At the PBEsol level, B2 CoFe in Pm-3m shows a magnetic moment per atom of 2.3 μB per atom. In the lab, CoFe (Pm-3m) shows a saturation moment per atom of 2.35 μB (CuZn type, 0 K, ordered state).